Calculated properties

Crystal, Space group, Case, Theory, Remark, Bulk modulus [GPa]
trigonal Mg3HgZn4Se8, "P3m1, No. 156", -, PBEsol, -, 55
tetragonal RbHCl2, "I4/mcm, No. 140", -, LDA, -, 20
monoclinic AgGaSe2O8, "C2/m, No. 12", -, PBEsol, -, 43
cubic CoGaGe, "F-43m, No. 216", -, LDA, -, 152
triclinic AgAuGa2Te4, "P1, No. 1", -, PBEsol, -, 24
orthorhombic GaBPSb, "I2_12_12_1, No. 24", -, PBEsol, -, 92
layered hexagonal MgMoN2, -, at 12 GPa, PBEsol, -, 315
monoclinic ordered CaI0.5Cl1.5, "Cm, No. 8", -, HSE06+D3(BJ), -, 18
orthorhombic TaNbCr4C4N2, "Imm2, No. 44", -, PBEsol, -, 346
tetragonal Ta4WCr, "P4/mmm, No. 123", -, PBEsol, -, 230
monoclinic K3CrMo2O6, "C2/m, No. 12", -, PET-OMat-S (machine-learned potential), not the ground state; doubtful: it relaxed to a cell whose proportions differ from the given one's by over 8%, 96
orthorhombic YPtNi, "Imma, No. 74", -, PBEsol, -, 160
tetragonal BaEu4La, "P4/mmm, No. 123", -, PBEsol, -, 16
LiMgPtBi, F-43m, -, PET-MAD-S 1.6 (machine-learned potential), -, 71
In2BAl2Sb5, Imm2, -, PET-OMat-S (machine-learned potential), -, 48
monoclinic CaPtAs2O8, "C2/m, No. 12", -, PBEsol, -, 65